Calculated properties

free-standing (110) slab of polar orthorhombic (Pca21) Hf₀.₅Zr₀.₅O₂ with 8 cation layers, [001] polar axis, layer-by-layer Hf/Zr ordering, peroxide-type O adsorption on both faces (3 added O per face per 37 Å²); r2SCAN+rVV10 (remark: not checked against measurements); average Bader charge per cation in cation layer 1 from the higher-E_vac surface: 2.59 e; average Bader charge per cation in cation layer 2 from the higher-E_vac surface: 2.65 e; average Bader charge per cation in cation layer 3 from the higher-E_vac surface: 2.67 e; average Bader charge per cation in cation layer 4 from the higher-E_vac surface: 2.67 e; average Bader charge per cation in cation layer 5 from the higher-E_vac surface: 2.67 e; average Bader charge per cation in cation layer 6 from the higher-E_vac surface: 2.68 e
Pbcn HfO₂ (101) slab in vacuum (7 cation layers), Miller indices referred to a 4.9 × 5.7 × 5.2 Å cell, clean surface; r2SCAN+rVV10 (remark: not checked against measurements); average Bader charge per cation in cation layer 1 from the higher-E_vac surface: 2.61 e; average Bader charge per cation in cation layer 2 from the higher-E_vac surface: 2.64 e; average Bader charge per cation in cation layer 3 from the higher-E_vac surface: 2.65 e; average Bader charge per cation in cation layer 4 from the higher-E_vac surface: 2.66 e; average Bader charge per cation in cation layer 5 from the higher-E_vac surface: 2.66 e; average Bader charge per cation in cation layer 6 from the higher-E_vac surface: 2.65 e